DFT results

## SnSi$_{13}$ (R3)
r²SCAN results
aggregate shear-wave velocity V$_S$: 4.838 km s⁻¹
Θ$_D$ (elastic): 577.3 K